DFT results

formula & symmetry & system & theory & remark & mean electron effective mass [electron masses] \\
\hline
Cs2MnCdBr6 & P-3m1 & 1 + 1 superlattice & r²SCAN+rVV10 & - & 0.66 \\
Al$_{2}$As$_{2}$GaInSb$_{2}$ & P1 & - & r2SCAN meta-GGA & doubtful & 0.08 \\
CuLiS$_{3}$Si & P1 & m/n superlattice, m = 2, n = 2 & r2SCAN meta-GGA & doubtful & 0.38 \\
Ag$_{4}$GeS$_{2}$SiTe$_{4}$ & Cm & m/n superlattice, m = 1, n = 1 & r2SCAN meta-GGA & doubtful: the gap is so narrow that the bands may be inverted & 0.14 \\
As$_{2}$Ga$_{3}$In$_{3}$P$_{4}$ & C222 & m/n superlattice, m = 1, n = 1 & DFT-LDA & - & 0.04 \\
wurtzite-derived N$_{3}$PZn$_{2}$ & - & - & r2SCAN meta-GGA & - & 0.33 \\
tetragonal BaO2 & I4/mmm & - & DFT (PBEsol) & - & 0.55 \\
AsMgPSn & Cc & - & SCAN & - & 0.12 \\
Al2SeS & Cmme & 2 + 2 superlattice & r2SCAN meta-GGA & - & 0.43 \\
Mg$_{3}$Se$_{4}$Zn & P-43m & - & PBEsol+D3 & - & 0.17 \\
Ge$_{2}$HfO$_{6}$Zr & Pm & m/n superlattice, m = 1, n = 1 & DFT (PBEsol) & doubtful & 0.75 \\
HInSe & P-1 & - & rev-vdW-DF2 & - & 0.23 \\